DFT results

compound, symmetry, system, method, cell volume per atom [Å³/atom]
Bi2Te, "P-3m1, #164", -, r2SCAN+rVV10, 35
IrPt4Se4, "P2_1/c, #14", -, r²SCAN, 19
Ba3BiN, R-3m, -, r2SCAN+rVV10, 34
Re2NbTa, "Fm-3m, #225", -, r²SCAN, 16
Al2Be4O7, "R3m, #160", -, r²SCAN, 8
Ca2Fe3SbP6O24, "R3, #146", -, r2SCAN+U, 13
Nb2ZrSc3N6, "Cmcm, #63", -, r²SCAN, 11
WFeSrBaO6, "C2, #5", -, r2SCAN+U, 13
Li2Ni6RhH9, P-3m1, -, r²SCAN, 7
Gd2GeO5, "P2_1/c, #14", -, r²SCAN, 14
Cs3BaZrSbTe3, P21/c, -, r²SCAN, 51
MnGe2O6, P42/mnm, -, r2SCAN+U, 9
BaSb2Te6Se4, "C222_1, #20", NM calculation, r²SCAN, 37
AlIn2As3, "I-4m2, #119", -, HSEsol, 26
HgTl2S4, "I-4, #82", -, r2SCAN+rVV10, 26
Ga4Au3NaS8, "P1, #1", -, r2SCANh, 23
Co7Fe5Si4, "P-43m, #215", -, r²SCAN, 11
Al2CS, "I-42d, #122", -, HSE, 15
NbRbO2F2, "Ama2, #40", -, r²SCAN, 17
MgYBa2Sb3, "P6_3/mmc, #194", -, r²SCAN, 36
Pt7HoGe2, "I4/mmm, #139", -, r²SCAN, 17
FeMnPb6TlSi6O21, "R-3, #148", -, r²SCAN, 14
Y4BiPdTe3, R3m, -, r2SCAN+rVV10, 28
K7CN2, "C2/m, #12", -, r²SCAN, 49
PHF4, Pbcm, -, r2SCAN+rVV10, 12
BiTa2Hf, "Cmcm, #63", -, r²SCAN, 21
Sn2Li2Te3, "R-3m, #166", -, r2SCAN+rVV10, 28
WMoSe4, P-6m2, -, rev-vdW-DF2, 21
SnNi2VLuGe, "P-4m2, #115", -, HSE, 18
BeNiSi, "Pnma, #62", -, GGA-PBEsol, 10
Ga2Si2O7, P-1, -, r²SCAN, 11
Ga2CsSbTe2, "P-4m2, #115", -, r2SCAN+rVV10, 34